Calculated properties

Formula & System & Functional & Remark & Result \\
\hline
adsorbed C$_{2}$H$_{2}$ on silicon-terminated MoSi$_{2}$(10$\bar{1}$1) (hexagonal polymorph) & - & optB88-vdW//rev-vdW-DF2 & the same calculation in rev-vdW-DF2 missed its lab check on binding energies & ΔG of adsorption at 200 °C and a pressure of 10 Pa, harmonic adsorbate model -1.35 eV; ΔG of adsorption at 300 °C and a pressure of 10 Pa, harmonic adsorbate model -1.09 eV; ΔG of adsorption at 400 °C and a pressure of 10 Pa, harmonic adsorbate model -0.82 eV \\
adsorbed AlHI$_{2}$ on Al-terminated θ-CuAl$_{2}$(001) & - & optB88-vdW//rev-vdW-DF2 & the same calculation in rev-vdW-DF2 missed its lab check & adsorption energy ΔE$_{ads}$ (exothermic negative) -2.06 eV; E$_{form}$ (ref. Al(s), HI(g), H$_{2}$(g)) -3.70 eV \\
aqueous half-reaction [Cu(C2H7NO)(H2O)4]²⁺ + e⁻ ⇌ [Cu(C2H7NO)(H2O)2]⁺ + 2 H2O & ligand, in any protonation state: ethanolamine & ωB97M-V/SMD//B3LYP-D4 with no outer waters and a literature proton hydration energy & this method missed its lab check; the method's mean absolute error on like measurements is 0.49 V & E⁰ vs. standard hydrogen electrode 0.51 V \\
gas-phase reaction SiMe2(OH)2 → SiMe2(OH) + OH & - & r2SCAN-D4//PBE0-D3(BJ) & not checked against measurements & bond dissociation enthalpy (BDE) at 298 K 537.0 kJ/mol \\
amorphous In-Ga-Zn-O (In:Ga:Zn = 4:1:1) & metal with a share of the trapped electrons at an O vacancy (charge 0) & r2SCAN & such values missed their lab check, which had only other elements; a learned potential made the glass; some sites may ionize in a larger cell; some sites aren't minima in HSE06; some sites include a lasting rearrangement of the glass & ¹¹⁵In C_Q magnitude (mean of 16 In sites) 233 MHz; min abs(C_Q) for ¹¹⁵In over 16 sites where that atom is In 105 MHz; magnitude of the ¹¹⁵In NQCC C_Q, highest of 16 In-occupied sites 327 MHz; variability (1 SD) in the magnitude of the ¹¹⁵In QCC (C_Q) across 16 In-occupied sites 65 MHz; ¹¹⁵In NMR quadrupolar coupling magnitude abs(C_Q), averaged over the 11 sites with 4 In–O bonds each 253 MHz; ¹¹⁵In NMR quadrupolar coupling magnitude abs(C_Q), averaged over the 3 sites with 5 In–O bonds each 188 MHz \\
amorphous-phase HfO$_{2}$, θ(F) = 6.7 nm⁻² & reaction Hf* + 4 F* + 2 Ga(NMe2)3(g) → Hf vacancy + HfF2(NMe2)2(g) + 2 GaF(NMe2)2(g) at a top Hf atom (originally bonded to 5 F and 1 O), A = 1.19 nm² per surface cell & r2SCAN+rVV10 & this method missed its lab check on which materials etch; one patch of a glass that a learned potential made; the surface is metastable, as it has a lower form & ΔE$_{rxn}$ per atom removed (overall reaction) 5.10 eV \\
amorphous In-Ga oxide (In:Ga = 2:1) & O atom (bonded to 3 In and 1 Ga; 2.66 Å from the defect) at an O vacancy (charge +2; the missing O was bonded to 1 In and 2 Ga; nearest metals Ga at 2.1 Å, In at 2.4 Å, Ga at 2.6 Å, In at 3.3 Å and In at 3.3 Å) & r2SCAN & not checked against measurements; a learned potential made the glass; without the cell's charged background, about 0.2 eV higher per unit of positive charge; with the core hole its sign may differ & initial-state contribution to the O 1s binding energy shift from the average over O atoms in the defect-free film 0.33 eV; initial-state O 1s core-level shift (CLS) from the same atom's binding energy in the pristine structure 0.26 eV \\
gaseous MgCl(OtBu)⁺ & doublet, cation of: (tert-butoxo)chloromagnesium & ωB97X-D3(BJ) & - & interatomic distance d(Mg-Cl) 2.130 Å; interatomic distance d(Mg-O) 1.880 Å; angle subtended at Mg by Cl and O 178 deg \\
two-atom system of uncharged Ca and Cu in free space & lowest-lying state found, rV(r)/(Z_1Z_2) in atomic units & scalar-relativistic r2SCAN & not checked against measurements & screening function Φ(R = 0.2 Å) 0.258; screening function Φ(R = 0.25 Å) 0.198; screening function Φ(R = 0.3 Å) 0.152; screening function Φ(R = 0.35 Å) 0.120; screening function Φ(R = 0.4 Å) 0.0969; screening function Φ(R = 0.45 Å) 0.0798 \\
GaMe3 adsorbed on Si(110), with one H on each top Si atom & molecular adsorption, coverage 0.80 nm⁻² & rev-vdW-DF2//r2SCAN+rVV10 & not checked against measurements & adsorbate binding energy E$_{b}$ (more negative = stronger binding) -0.40 eV \\
dissociative (e,2e) reaction of gas-phase TaF leading to F⁺ and atomic Ta & - & B2GP-PLYP-D3(BJ)//ωB97X-D3(BJ) & not checked against measurements; includes a large, rough spin-orbit shift; spin-contaminated; an atom's spin-orbit lowering may be too small & 0 K thermochemical threshold energy 23.24 eV \\
the reaction B2* → 2 B* on Co/Si-terminated CoSi(100) & - & RPBE//rev-vdW-DF2 & not checked against measurements; the surface itself rearranges & reaction energy E$_{rxn}$, non-interacting separate adsorbates 1.83 eV \\
GaP & (O$_{P}$–H$_{i}$) defect complex, global-minimum configuration found for each charge state & DD-r2SCAN & not checked against measurements & minimum principal component of the elastic dipole tensor for q = 0 (positive = expansive) -10.9 eV; median of the three elastic dipole tensor eigenvalues for the defect with charge 0 (positive when the crystal tends to expand) -10.9 eV; largest eigenvalue of the defect force-dipole tensor at charge 0 (positive when the defect expands the lattice) 8.9 eV \\
the reaction CH3C(C)CH3* → CH3C(C)CH2* + H* on W(110) & - & r2SCAN+rVV10//rev-vdW-DF2 & the same calculation in rev-vdW-DF2 missed its lab check & intrinsic activation energy of the surface step, from the adsorbed reactant 0.40 eV \\
clean Ge(001)-2×1 & reaction C2H4(g) → C2H4* (addition to dangling bonds; one C atom bonds to each site) at the two atoms of one dimer (bare Ge and bare Ge), 2.56 nm² cell & transition-state theory on HSE06-D3(BJ)//r2SCAN+rVV10 & r2SCAN+rVV10 missed its lab check on barriers & log10 r (r in s⁻¹ per free site), from the gas phase at 1 Torr and 300 °C 4.2; log10 r (r in s⁻¹ per free site), from the gas phase at 1 Torr and 400 °C 3.9; log10 r (r in s⁻¹ per free site), from the gas phase at 1 Torr and 500 °C 3.6; common logarithm of the rate constant in s⁻¹ for the adsorbed reactant to cross the barrier at 300 °C 9.1; common logarithm of the rate constant in s⁻¹ for the adsorbed reactant to cross the barrier at 400 °C 9.6; common logarithm of the rate constant in s⁻¹ for the adsorbed reactant to cross the barrier at 500 °C 9.9 \\
a-SiO$_{2}$ (1.4 free OH nm⁻²) & etch step (*O)3Si(OH) + HF(g) → (*O)2SiF(OH) + *OH (HF breaking the Si-O back bond), at the silicon atom originally bound to oxygen at 1.62, 1.64, 1.64 and 1.66 Å, with the 1.64 Å bond being cleaved, 1.45 nm² slab model & HSE06-D3(BJ)//r2SCAN+rVV10 with a ωB97M-V cluster correction & r2SCAN+rVV10 missed its lab check on barriers; one patch of a glass that a learned potential made; one site of one small amorphous model; the surface is metastable, as it has a lower form & transition state energy E$_{TS}$ referenced to the free reactants 0.61 eV; reverse activation energy 0.65 eV \\